First-principles data

[MACE-MPA-0 (machine-learned potential)] Yb3GdCu8 in #115 (remark: doubtful): energy of mixing ΔE_mix (reference states: YbCu2 and GdCu2, both in space group Fd-3m) = -4.089 meV atom⁻¹